First-principles data

According to PBEsol, In2NAs (P3m1) (-1.5% biaxial strain in the (10-10) plane) has a cell volume per atom of 21 Å^3/atom.